Task: estimate the DFT (LDA) result for Sc3Ir2Ag3 [P-62m].
Answer: volume 17.2 Å³ per atom

Task: estimate the PBE0 result for rubidium hydrogen selenide [No. 11].
Answer: volume 30.1 Å³ per atom

Q: What does GFN1-xTB (tight binding) give for Co$_3$MoSi$_4$ [No. 146] ((0001) plane strained biaxially by +1%)?
A: The volume is 13.1 Å³ per atom.

Task: estimate the SevenNet-l3i5 (machine-learned potential) result for monoclinic CaTiP2O8 [No. 12].
Answer: volume 12.7 Å³ per atom

Task: estimate the DFT-PBEsol result for ZnCd$_2$PbSe$_4$ [No. 1] (54% unlike-species pairs, Cm ordering).
Answer: volume 26.9 Å³ per atom

Q: What does DFT-PBEsol give for YCd$_2$SrTe$_4$ [No. 10]?
A: The volume is 30.6 Å³ per atom.

Q: What does DFT-PBEsol give for Ga$_3$PtY$_4$ [No. 44]?
A: The volume is 22.7 Å³ per atom.

Task: estimate the DFT-PBEsol result for SmMnGa [P4/nmm].
Answer: volume 20.2 Å³ per atom